Crystal & Space group & Method & r2SCAN electronic dielectric constant \\
\hline
KSc$_{2}$InSe$_{4}$ & P2/m & r2SCAN & 8.41 \\